{"formula": "amorphous In-Ga-Zn-O (In:Ga:Zn = 10:1:1)", "case": "In atom (neighbours O at 2.04, 2.05, 2.10, 2.24 and 2.32 Å; nearest metal In at 3.06 Å; 2.05 Å from the defect) at an O vacancy (charge +2; the missing O was bonded to 2 In and 1 Ga; nearest metals In at 2.0 Å, In at 2.2 Å, Ga at 2.3 Å, In at 3.6 Å and Zn at 3.8 Å)", "xc": "HSE06 ΔSCF on r²SCAN geometries", "remark": "not checked against measurements; a learned potential made the glass; includes a lasting rearrangement of the glass; without the cell's charged background, about 0.2 eV higher per unit of positive charge", "In 3d BE shift vs. mean In BE of the defect-free film [eV]": 0.21}